{"compound": "F5GaSi", "space_group": "#71", "method": "DFT-r2SCAN", "hole effective mass along the a axis [m0]": 0.85, "b-axis hole effective mass [m0]": 16}
{"compound": "BaO3Ti", "space_group": "#194", "method": "DFT-r2SCAN", "hole eff. mass (ab plane) [m0]": 2.0, "mh* (∥ c) [m0]": 1.9}
{"compound": "SnCl4", "space_group": "P21/c", "method": "r²SCAN+rVV10", "hole mass along an axis tilted 11° from [101] [m0]": 3.6, "b-axis hole effective mass [m0]": 9.4, "hole mass along an axis tilted 10° from [10−1] [m0]": 14}
{"compound": "C12H6N4O2S2", "space_group": "#14", "method": "r²SCAN+rVV10", "b-axis hole effective mass [m0]": 1.3, "hole effective mass along the a axis [m0]": 1.5, "effective mass of holes along c* [m0]": 31}
{"compound": "LaNb7O19", "space_group": "#150", "method": "DFT-r2SCAN", "hole eff. mass (ab plane) [m0]": 1.9}
{"compound": "PaGeSe3", "space_group": "Pmc21", "method": "r²SCAN+rVV10", "mh* (∥ c) [m0]": 0.80, "hole effective mass along the a axis [m0]": 1.0, "b-axis hole effective mass [m0]": 6.2}
{"compound": "Ag2Br6CdNa2", "space_group": "#12", "method": "r²SCAN+rVV10", "hole effective mass at 7° from the normal to the ab plane [m0]": 1.3, "b-axis hole effective mass [m0]": 1.8, "hole effective mass at 7° from the a axis [m0]": 3.3}
{"compound": "C10H10Cl2N2O2", "space_group": "#4", "method": "r²SCAN+rVV10", "hole effective mass along the a axis [m0]": 1.4}
{"compound": "CrCmS3", "space_group": "Pnma", "method": "DFT-r2SCAN", "b-axis hole effective mass [m0]": 0.36, "hole effective mass along the a axis [m0]": 0.46, "mh* (∥ c) [m0]": 2.6}
{"compound": "ordered PbI1.5Br0.5", "space_group": "#186", "method": "r²SCAN+rVV10", "hole eff. mass (ab plane) [m0]": 3.9, "mh* (∥ c) [m0]": 1.9}
{"compound": "I6KRb2V", "space_group": "#148", "method": "r²SCAN+U+rVV10", "hole eff. mass (ab plane) [m0]": 5.6, "mh* (∥ c) [m0]": 1.3}
{"compound": "Na3Sr2UTe6", "space_group": "C2/m", "method": "r²SCAN+rVV10", "hole mass along an axis tilted 4° from [101] [m0]": 1.4, "b-axis hole effective mass [m0]": 2.0, "hole mass along an axis tilted 5° from [10−1] [m0]": 2.5}
{"compound": "Br4Cs2I2V", "space_group": "#139", "method": "r²SCAN+U+rVV10", "hole eff. mass (ab plane) [m0]": 1.8, "mh* (∥ c) [m0]": 0.77}
{"compound": "FeH6N2O4P", "space_group": "#62", "method": "r²SCAN+U", "hole effective mass along the a axis [m0]": 19, "b-axis hole effective mass [m0]": 23, "mh* (∥ c) [m0]": 30}
{"compound": "RbAg2Br3", "space_group": "Cmcm", "method": "r²SCAN+rVV10", "hole effective mass along the a axis [m0]": 0.76, "b-axis hole effective mass [m0]": 2.1, "mh* (∥ c) [m0]": 6.1}
{"compound": "AgLiPu2Se4", "space_group": "#10", "method": "DFT-r2SCAN", "b-axis hole effective mass [m0]": 0.20, "mh* along [101] [m0]": 0.49, "hole mass along an axis tilted 5° from [10−1] [m0]": 17}
{"compound": "Ba3O13P4", "space_group": "#2", "method": "DFT-r2SCAN", "hole effective mass at 10° from the c axis [m0]": 7.1, "hole effective mass at 9° from the a axis [m0]": 32}
{"compound": "NaTlTiO3", "space_group": "C2/c", "method": "DFT-r2SCAN", "hole mass along an axis tilted 9° from [10−1] [m0]": 0.66, "hole mass along an axis tilted 6° from [101] [m0]": 0.84}
{"compound": "As2CsLiSi", "space_group": "#67", "method": "r²SCAN+rVV10", "hole effective mass along the a axis [m0]": 0.39, "b-axis hole effective mass [m0]": 1.3, "mh* (∥ c) [m0]": 3.0}
{"compound": "KZnScS3", "space_group": "Cmcm", "method": "DFT-r2SCAN", "hole effective mass along the a axis [m0]": 0.32, "mh* (∥ c) [m0]": 1.5, "b-axis hole effective mass [m0]": 6.4}
{"compound": "ClI2OTa", "space_group": "#12", "method": "r²SCAN+rVV10", "b-axis hole effective mass [m0]": 0.40, "hole effective mass at 14° from the a axis [m0]": 2.8, "hole effective mass at 14° from the normal to the ab plane [m0]": 7.9}
{"compound": "AlBiCa2O6", "space_group": "#14", "method": "DFT-r2SCAN", "hole mass along an axis tilted 12° from [10−1] [m0]": 3.1, "hole mass along an axis tilted 24° from [101] [m0]": 4.5, "b-axis hole effective mass [m0]": 5.3}
{"compound": "KFe(SeO4)2", "space_group": "R-3", "method": "r²SCAN+U", "hole eff. mass (ab plane) [m0]": 9.7, "mh* (∥ c) [m0]": 4.2}
{"compound": "BrClN2Ti2", "space_group": "#25", "method": "r²SCAN+rVV10", "hole effective mass along the a axis [m0]": 0.21, "b-axis hole effective mass [m0]": 0.32}